DFT results

According to PBE, monoclinic ordered ZnS₀.₂₅Se₀.₇₅ (No. 8) has a formation energy per atom of -0.72 eV/atom. According to PET-OMat-S (machine-learned potential), MgZrHg6 (P-6m2) has a formation energy per atom of -0.04 eV/atom. At the SevenNet-0 (machine-learned potential) level, rhombohedral Pb₂SnHfO₆ (No. 160) shows a formation energy per atom of -2.03 eV/atom. At the LAK level, orthorhombic NiGe (remark: doubtful: it includes the strain energy of another functional's geometry) shows a formation energy per atom of -0.15 eV/atom.